Calculated properties

CsI2 (space group C2/m) by CAM-B3LYP (remark: doubtful: the step to a band edge, which was taken from another method's bands, may not hold here) -> calculated band gap E_g 4.92 eV